compound  space group  case  method  remark  static dielectric constant  experimental value
CaLa2S4  I-42d  +2% biaxial strain in the (001) plane, other dimensions held  DFT (PBEsol)  -  22.7  -
Ga1 O6 Sr2 Ta1  I4/m, #87  +0.5% biaxial strain parallel to (001)  DFT (PBE)  -  32.7  unstrained Sr(Ga0.5Ta0.5)O3 (alloy, cubic): static permittivity = 26.9
ordered AlP0.375As0.625  Pm, #6  -  DFT (PBEsol)  doubtful  11.1  -
InAlP2  P-4m2  +2% biaxial strain in the (001) plane  DFT (PBEsol)  doubtful  12.5  -
wurtzite ZnO  P63mc  -  DFT-LDA  doubtful  9.8  static permittivity = 8.33
ordered Mg0.5Zn0.5O  P3m1, #156  [11-20] axis strained by -2.4%, remaining dimensions unchanged  DFT (PBE)  -  7.5  -
KYF2I2  R3m  -  PBE+D3(BJ)  doubtful  11.4  -
Y2CdS4 thiospinel  -  -3% biaxial strain parallel to (001)  r2SCAN meta-GGA  -  12.9  -
cubic K2SiF6  -  -  r2SCAN meta-GGA  -  5.0  -
ordered Sc0.5Al0.5N  P3m1, #156  -  DFT (PBE)  -  11.7  -
spinel CdGa2O4  Fd-3m, #227  +0.5% biaxial strain parallel to (001)  DFT (PBEsol)  -  11.7  -
rock-salt NaH  -  -1% biaxial strain parallel to (001)  DFT-LDA  -  8.8  -
Al1 Ba1 Ge1 H1  P3m1, #156  uniaxially strained by -2.25% along [0001]  DFT (PBEsol)  doubtful  20.8  -
Br6 Cd1 Sn1  R3, #146  -  PBE+D3(BJ)  -  7.5  -
Se1 Te1 W1  P-6m2, #187  +1.5% biaxial strain parallel to (0001)  PBE+D3(BJ)  doubtful  16.1  -
rutile TiO2  -  uniaxially strained by -1.6% along [001]  r2SCAN meta-GGA  -  278.3  unstrained TiO2 (rutile, P42/mnm): static permittivity = 85 (ceramic, 99.5% TiO2)
O3 Sr1 Ti1  P4mm, #99  at p = 20 GPa  DFT (PBEsol)  doubtful  108.7  O3 Sr1 Ti1 (cubic, Pm-3m) at ambient pressure: static permittivity = 300
Cs2AgSbCl6 double perovskite  -  +1.5% biaxial strain parallel to (001)  DFT (PBEsol)  -  14.0  -
zinc-blende CdS  F-43m, #216  at p = 8 GPa  DFT (PBE)  doubtful  8.7  CdS (P63mc) at ambient pressure: static permittivity = 8.9 (300 K)
B1 CsI  -  -  DFT-LDA  -  5.1  CsI (CsCl structure, Pm-3m): static permittivity = 6.34 (75 K)
2H-AlN  -  +0.75% biaxial strain parallel to (0001)  r2SCAN meta-GGA  -  8.3  unstrained AlN (wurtzite, P63mc): static permittivity = 8.5 (300 K)
ordered BaZr0.5Hf0.5O3  P4/mmm, #123  -  DFT (PBE)  -  57.9  -
2H-WSe2  -  +3% biaxial strain parallel to (0001)  PBE+D3(BJ)  doubtful  13.6  unstrained WSe2 (P63/mmc): static permittivity = 16 (in the basal plane)
stishovite (SiO2)  P42/mnm, #136  shear strain of +0.75% between the [110] and [001] directions  DFT (PBEsol)  doubtful: differences from other cells or methods may come from unequal k-meshes, smearings or other settings  10.6  unstrained SiO2 (amorphous, vitreous silica): static permittivity = 3.8 (293 K)
ordered In1.5Al0.5O3  R3, #146  -  DFT (PBEsol)  -  12.9  -
GaAlAs2  Pmc21  -  DFT (PBEsol)  doubtful  13.1  -
CuZn2GaS4  I-42m  +0.75% uniaxial strain along [001]  DFT (PBEsol)  -  9.9  -
I1 Tl1  Fm-3m, #225  -  DFT (PBEsol)  -  16.9  I1 Tl1 (orthorhombic, Cmcm): static permittivity = 20.7 (293 K, at 10 kHz)
ordered Zr0.5Ti0.5CoAs  P-4m2, #115  -  DFT (PBEsol)  -  28.7  -
CsBr  Fm-3m  on the lattice of RbBr  DFT (PBEsol)  -  4.8  unstrained CsBr (CsCl structure, Pm-3m): static permittivity = 6.68 (300 K)
ordered NaTa0.5Nb0.5O3  R3, #146  -  DFT (PBE)  -  64.0  -
rock-salt LiH  -  -  PBE+D3  -  13.2  static permittivity = 12.9 (298 K, 7Li isotope)